Compound  Space group  experiment  Functional  Result
LaGdO2Cl2  No. 99  -  r²SCAN  computed least direct gap 4.54 eV
ferroelectric LiTaO3  No. 161  smallest direct gap 4.9 eV (298 K)  HSE06  computed least direct gap 5.45 eV
Mg2MnO3  No. 164  -  r2SCANh  computed least direct gap 3.74 eV; density 4.31 g/cm³
Cs2Cd3SnAs4  No. 72  -  HSE06  computed least direct gap 1.12 eV